{"formula": "LiPt₃", "sg": "Pm-3m, cubic", "case": "on the lattice of ErPt3", "xc": "PBEsol", "vL (polycrystal) [km s⁻¹]": 3.062, "shear sound speed (polycrystalline) [km s⁻¹]": 1.803, "elastic Debye temperature θD [K]": 233.4}
{"formula": "Cu2MnHfS4", "sg": "Fmm2", "xc": "PBEsol", "vL (polycrystal) [km s⁻¹]": 4.367, "shear sound speed (polycrystalline) [km s⁻¹]": 1.701, "elastic Debye temperature θD [K]": 214.0}
{"formula": "RhCo₃N", "sg": "Pm-3m, cubic", "xc": "PET-OMat-S (machine-learned potential)", "vL (polycrystal) [km s⁻¹]": 6.027, "shear sound speed (polycrystalline) [km s⁻¹]": 3.284, "elastic Debye temperature θD [K]": 493.6}
{"formula": "Nb₂Mo₅Co", "sg": "Pmmm, orthorhombic", "xc": "PBEsol", "vL (polycrystal) [km s⁻¹]": 6.208, "shear sound speed (polycrystalline) [km s⁻¹]": 3.188, "elastic Debye temperature θD [K]": 428.7}